formula & space group & method & lowest optical phonon at the zone centre (negative if imaginary) [cm⁻¹] \\
\hline
Al2Ga2P2AsSb & Pmm2 & PET-OMAD-S (machine-learned potential) & 66.63 \\